ZrAl7 in Fm-3m by DFT-PBEsol -> bulk modulus 92 GPa
ZrNiCuSi2 in I-4m2 by HISS -> bulk modulus 178 GPa
RuIn2 in Fddd by PET-OMAD-S (machine-learned potential) -> bulk modulus 130 GPa
TaHf2AlB8 in P6/mmm by PET-OMAD-S (machine-learned potential) -> bulk modulus 228 GPa
Sr3Ca3Pt3Ag2Au in C2 by DFT-PBEsol -> bulk modulus 51 GPa
BaAu4Sb in F-43m by DFT-PBEsol -> bulk modulus 99 GPa
ScHfRuPt in F-43m by MACE-MPA-0 (machine-learned potential) -> bulk modulus 172 GPa
InBiSb2O6 in Pc by DFT-PBEsol -> bulk modulus 27 GPa
SbAs3S2Se4 in Cm by PET-OMat-S+D3(BJ) (machine-learned potential) -> bulk modulus 33 GPa
MgZn2WP4 in I-42m by DFT-PBEsol -> bulk modulus 73 GPa
WRuCoCu in Pmmm by DFT-PBEsol -> bulk modulus 283 GPa
RbVOBr4 in C2 by DFT-r2SCAN -> bulk modulus 9 GPa